First-principles data

HSE06@PBE predicts that GaBNP in P-6m2 has a calculated band gap of 0.64 eV.

GGA-PBE gives nitrogen-site oxygen in InGaNAs in R3m (substitution level 1/7) a density of states within about 0.4 eV of the Fermi level of 0.100 states/eV per atom.